First-principles data

Formula	Space group	Case	Theory	Remark	Result
InGaZnO4	No. 10	zinc divacancy, Ga and Zn ordered in rows, charge -1, spin 1/2, about C1 symmetry, nucleus: O with 1 O at 1.31 Å and 1 Ga at 2.00 Å, 1.31 Å from the atom with the most spin	r2SCAN on HSE06 geometries	in a test radical the isotropic part was over 25% off the all-electron value	isotropic hyperfine interaction with the oxygen-17 nucleus -64.0 MHz; b(¹⁷O) in A∥ = a + 2b -80.6 MHz
cleavage of the Si-N bond in Si(NH2)2(OH)-NHSiH3 (Si3N4 cluster model) by aqueous HF in the presence of acetic acid	-	3 additional explicit water molecules, 1 M preassociated etchant, associative pathway	ωB97M-V/SMD//B3LYP-D4	this method missed its lab check; probably overstates the barrier, as another protonated group would leave first; a lower path may exist; ωB97M-V's Si-N barriers are far below those from measured etch rates	ΔE‡_elec(gas) contribution to ΔG‡ (25 °C) 141.9 kJ mol⁻¹; continuum solvation component of the Gibbs free energy barrier at 25 °C -75.0 kJ mol⁻¹; vibrational zero-point term in the activation Gibbs energy at T = 25 °C -4.3 kJ mol⁻¹; finite-temperature enthalpy correction to the Gibbs free energy barrier (without ZPVE) at 25 °C -8.0 kJ mol⁻¹; entropic barrier −TΔS‡ at 25 °C 15.7 kJ mol⁻¹